- Eu2PdH4 [Pnma], (001) surface, ending in Eu over 2 H: r2SCAN magnetization integrated within the sphere around each topmost Eu atom 6.75 μB
- Fe3Co [P4/mmm], (110) surface, ending in half a plane of FeCo over 2 Fe: r2SCAN magnetization integrated within the sphere around each topmost Fe atom 3.07 μB, magnetization integrated within the sphere around each topmost Co atom 2.04 μB